The (110) surface of MnAu4Ag [P4/mmm] (9.5 Å film) was studied in HSEsol (remark: not the ground state; doubtful: it includes the strain energy of another functional's geometry), where its γ_surf equals 1.0 J/m2. Within DFT (LDA), the (100) surface of K2CdSnS4 [I-4] (10.9 Å film) (remark: doubtful: it includes the strain energy of another functional's geometry) is found to have a γ_surf of 0.4 J/m2. The (110) surface of Y4ScAu5 [P4/mmm] (7.4 Å film) was studied in DFT (r2SCAN), where its γ_surf equals 1.1 J/m2. The (100) face of CuInTe₂ (copper indium telluride) [Pmn2₁] (film thickness 6.6 Å) was studied in r2SCAN+SOC (remark: doubtful: it includes the strain energy of another functional's geometry), where its γ_surf equals 0.3 J/m2. The (100) face of intermetallic Mg₅Sc₃ [I4/mmm] (film thickness 7.5 Å) was studied in MACE-MPA-0 (machine-learned potential), where its γ_surf equals 0.9 J/m2. Within optPBE-vdW, the (100) face of InGaAl₃P₅ (indium gallium aluminum phosphide) [Imm2] (film thickness 5.9 Å) (remark: doubtful: it includes the strain energy of another functional's geometry) is found to have a γ_surf of 1.0 J/m2. Within r2SCAN+rVV10, the (101) face of intermetallic Hf₂AgZn₂ [P4/mbm] (film thickness 10.2 Å) is found to have a γ_surf of 2.2 J/m2. Within MACE-MPA-0 (machine-learned potential), the (0001) surface of Co2Ni3Cu [P-3m1] (18.2 Å film) is found to have a γ_surf of 1.7 J/m2.